DFT results

the reaction SiH3Cl* → SiH2Cl* + H* on Co/Si-terminated CoSi(100) precovered with 8.5 Cl per nm², 1.17 nm² cell by rev-vdW-DF2 (remark: the surface itself rearranges) → d_TS(Si-H), breaking bond 1.98 angstrom, imaginary frequency of the transition state (magnitude, rigid slab) 386 cm⁻¹, net charge on the adsorbate at the saddle point (Bader partitioning) 0.01 e, E_ZPE(TS) − E_ZPE(IS) -0.04 eV